| formula | symmetry | theory | result |
|---|---|---|---|
| Li5VO(PO4)2 | No. 72 | r²SCAN+U | electron density of states mass 9.5 m_e; effective density of conduction states at 300 K 7.4e+20 per cm³; distance to the next conduction band of its spin 0.00 eV; distance to the conduction bottom of the other spin 1.21 eV; hole mass 3.9 m_e; hole density of states mass 8.8 m_e |
| SrCuCrS3 | No. 63 | r²SCAN shifted to the HSE06 gap | refractive index at 589 nm (along a) 3.18; refractive index at 589 nm (along b) 2.67; refractive index at 589 nm (along c) 3.12 |
| Rb2KPbF8 | No. 10 | r2SCAN meta-GGA | magnetisation 0.050 T |
| La5Y2Mg | Fmm2 | r2SCAN meta-GGA | nearest neighbours (Y–Mg) 3.40 Å; nearest neighbours (La–La) 3.41 Å |
| Mg6In2N | No. 225 | r2SCAN meta-GGA | volume 19 Å³/atom |
| CaNi2As2 | No. 139 | r2SCAN meta-GGA | elastic constant (C11) 186 GPa; elastic constant (C12) 33.1 GPa; elastic constant (C13) 64.9 GPa; elastic constant (C33) 145 GPa; elastic constant (C44) 48.1 GPa; elastic constant (C66) 26.2 GPa |
| Ba2SeF2 | Fddd | r²SCAN+rVV10 | gap slope with pressure -5.8 meV/GPa; calculated gap slope with log volume 0.28 eV; calculated least direct gap slope with log volume 0.53 eV; hydrostatic bulk modulus 48.8 GPa |
| MgFeAs | No. 129 | r2SCAN meta-GGA | magnetic moment 0.0 μB/atom |